a free-standing (001) film of 8 cation layers cut from polar orthorhombic (Pca21) HfO2, polar axis c, 1×2 cell, with 1 × (O²⁻ added on the positive face and O²⁻ taken off on the negative face) per 52 Å² cell
functional: r2SCAN on r2SCAN+rVV10 geometries
remark: not checked against measurements; rough, as the bare film leaves this phase
reaction energy per pair of charges placed on the surfaces, relative to the clean slab (negative if favourable): 3.813 eV

vacuum-separated ZrO2 (001) slab containing 6 cation planes and constructed from the non-centrosymmetric orthorhombic structure (space group Pca2_1), bulk P ∥ c, 1×2 cell, 3 × [F⁻(ads) on the +P face, substitutional F_O on the −P face] per 53 Å² cell
functional: LDA on r2SCAN+rVV10 geometries
remark: not checked against measurements; includes the effect of the field from its faces' net charge; rough, as the bare film leaves this phase
E(modified film + released H2O) − E(bare film + consumed HF), per pair of charges added to the faces: -3.054 eV

vacuum-separated Hf0.5Zr0.5O2 (011) slab containing 8 cation planes and constructed from the non-centrosymmetric orthorhombic structure (space group Pca2_1), polar c axis, alternating Hf and Zr planes, 1×2 supercell, 1 F⁻ adsorbed on the positive surface and 1 O replaced by F on the negative surface per 75 Å² cell
functional: r2SCAN+rVV10
remark: not checked against measurements; includes the effect of the field from its faces' net charge; rough, as the bare film leaves this phase
E(modified film + released H2O) − E(bare film + consumed HF), per pair of charges added to the faces: -1.243 eV